## Mg2CuAl, (0001)-oriented slab, ≈13-Å-thick layer with the outermost Mg substituted by Zn, indices in the ordered crystal's lattice basis
DFT-PBEsol results
mean nearest-neighbour distance: 2.584 Å
z_max − z_min of the atomic positions: 10.62 Å
nearest-neighbour distance from a substitution site to the rest of the slab: 2.557 Å